Q: What does r²SCAN+rVV10 give for Sr16Ge3As2Te7 (P1)?
A: The density is 4.75 g/cm³, the energy above competing phases is 27 meV/atom and the cohesive energy is 3.84 eV/atom.

Task: estimate the DFT (r2SCAN) result for Ni7Sn6Zr6 (No. 115).
Answer: density 7.98 g/cm³, energy above competing phases 35 meV/atom, cohesive energy 5.22 eV/atom and states at Fermi level 0.23 per eV per atom